Calculated properties

* ZnSnSbP (Cc): r²SCAN+rVV10 mean force-constant self-term for Zn 101 N/m, mean force-constant self-term for Sn 161 N/m, mean force-constant self-term for Sb 141 N/m, mean force-constant self-term for P 162 N/m
* Ga₄Al₂O₉ (P-3c1): r²SCAN mean force-constant self-term for Ga 296 N/m, mean force-constant self-term for Al 311 N/m, mean force-constant self-term for O 263 N/m
* ZrGe₂O₆ (C2/c): r²SCAN mean force-constant self-term for Zr 400 N/m, mean force-constant self-term for Ge 593 N/m, mean force-constant self-term for O 281 N/m
* Ba₂FeTaO₆ (Fm-3m): r²SCAN+U mean force-constant self-term for Ba 125 N/m, mean force-constant self-term for Fe 191 N/m, mean force-constant self-term for Ta 455 N/m, mean force-constant self-term for O 170 N/m
* CaCoP₄O₁₂ (C2/c): r²SCAN+U mean force-constant self-term for Ca 150 N/m, mean force-constant self-term for Co 167 N/m, mean force-constant self-term for P 1036 N/m, mean force-constant self-term for O 391 N/m
* Ba₃LaYS₆ (R-3c): r²SCAN+rVV10 mean force-constant self-term for Ba 66 N/m, mean force-constant self-term for La 135 N/m, mean force-constant self-term for Y 166 N/m, mean force-constant self-term for S 85 N/m
* TlSbO₂ (C2/c): r²SCAN+rVV10 mean force-constant self-term for Tl 56 N/m, mean force-constant self-term for Sb 306 N/m, mean force-constant self-term for O 164 N/m
* C12H8S4 (P-1): r²SCAN+rVV10 mean force-constant self-term for C 735 N/m, mean force-constant self-term for H 227 N/m, mean force-constant self-term for S 223 N/m
* Tl₂CdGeTe₄ (I-42m): r²SCAN+rVV10 mean force-constant self-term for Tl 21 N/m, mean force-constant self-term for Cd 69 N/m, mean force-constant self-term for Ge 152 N/m, mean force-constant self-term for Te 79 N/m
* double perovskite La₂MgPtO₆: r²SCAN mean force-constant self-term for La 178 N/m, mean force-constant self-term for Mg 179 N/m, mean force-constant self-term for Pt 680 N/m, mean force-constant self-term for O 185 N/m
* ErCrO₄ (I4₁/a): r²SCAN+U mean force-constant self-term for Er 200 N/m, mean force-constant self-term for Cr 656 N/m, mean force-constant self-term for O 234 N/m
* LiDyP4O12 (C2/c): r²SCAN mean force-constant self-term for Li 67 N/m, mean force-constant self-term for Dy 215 N/m, mean force-constant self-term for P 1046 N/m, mean force-constant self-term for O 396 N/m
* TiPd₄Al₅ (P4/mmm): r²SCAN mean force-constant self-term for Ti 139 N/m, mean force-constant self-term for Pd 91 N/m, mean force-constant self-term for Al 113 N/m
* PdS₂O₇ (P2₁/c): r²SCAN mean force-constant self-term for Pd 183 N/m, mean force-constant self-term for S 1189 N/m, mean force-constant self-term for O 377 N/m
* Tl6SI4 (P4/mnc): r²SCAN+rVV10 mean force-constant self-term for Tl 28 N/m, mean force-constant self-term for S 55 N/m, mean force-constant self-term for I 32 N/m
* CaCuGeO₄·H₂O (P2₁/c): r²SCAN mean force-constant self-term for Ca 142 N/m, mean force-constant self-term for Cu 237 N/m, mean force-constant self-term for Ge 569 N/m, mean force-constant self-term for O 293 N/m, mean force-constant self-term for H 228 N/m